Compound; Space group; System; Method; Remark; Result
CuPTe3; Cmc2_1; -; GGA-PBEsol; -; density of states within about 0.2 eV of the Fermi level 0.183 states/eV per atom
LaCoSi2; Cmcm; on the lattice of LaRhSi2; vdW-DF2; -; density of states within about 0.2 eV of the Fermi level 0.636 states/eV per atom
MoOBr2; C2/m; -; SG4; -; density of states within about 0.2 eV of the Fermi level 0.395 states/eV per atom
CaMnO2; P4/mmm; -; DFT-LDA; not the ground state; "density of states within about 0.2 eV of the Fermi level 0.316 states/eV per atom; mean Fermi velocity 2.556 10⁵ m/s; spin polarisation near the Fermi level -67.85 %; largest spin moment on one atom 2.863 μB"